ordered Cd0.2Hg0.8Te (No. 82); PBEsol+D3; Voigt–Reuss–Hill shear modulus 12.10 GPa; Young's modulus (Voigt–Reuss–Hill average) 33.62 GPa; elastic stiffness c11 64.28 GPa; elastic stiffness c12 41.95 GPa; elastic stiffness c13 46.13 GPa [observed: Cd0.2Hg0.8Te (alloy, F-43m): Young's modulus 48.1 GPa (single crystal, (111) face, Bridgman-grown)]
GeInTe3 (No. 162); r2SCAN+D3(BJ)-ATM (remark: doubtful); conduction-band effective mass 0.41 m₀
perovskite zinc metagermanate (No. 62), gallium replacing zinc, 1 in 8; vdW-DF (remark: doubtful: it includes the strain energy of another functional's geometry); substitution energy 0.39 eV
STeW, neutral tellurium-on-tungsten antisite defect (12-fold site) in a sheet, 36-atom cell; hybrid DFT (HSE06) (remark: doubtful: the result may have an error that comes from the set-up or the analysis); average displacement of first-nearest-neighbor atoms away from the defect site 0.228 Å
CNbTa3 (110) surface (No. 12), 12.5 Å film; optB88-vdW (remark: doubtful: it includes the strain energy of another functional's geometry); γ_surf 3.22 J/m2
BZr2 (11-20) surface (No. 160), 7.9 Å film; DFT (r2SCAN) (remark: doubtful: the cells may differ in a second way, such as a distortion that only some of them made, so their differences needn't come from the stated change); near-Fermi-level density of states (DOS, window half-width ≈ 0.2 eV) 1.009 states/eV per atom
FGeSr (No. 166); DFT-PBEsol; conduction-band effective mass 0.08 m₀
BaPPd (11-20) surface (No. 187), 4.2 Å film; PBEsol+DMFT; largest paramagnetic-state d-shell local moment at long times 0.043 μB; largest instantaneous d-shell magnetic moment 0.652 μB; mass enhancement m*/m 1.021